crystal  case  theory  remark  defect level (+1/0) above E<sub>V</sub> of silicon [eV]  separation of the Si conduction-band bottom from the +1/0 charge-state transition level, E<sub>CBM</sub> − ε [eV]  (+1/0) charge transition level above the a-SiO<sub>2</sub> VBM [eV]  (+1/0) charge transition level below the CBM of amorphous SiO<sub>2</sub> [eV]
H_i near the SiO<sub>2</sub>/Si(001) interface in model 2  5.3 Å from interface 1 in a-SiO<sub>2</sub>, bonded to 1 O for q = +1 and to 1 Si for q = -1  HSE06 hybrid DFT  one site in one model; one charge is only metastable; this method missed its lab check  1.43  -0.30  5.19  2.28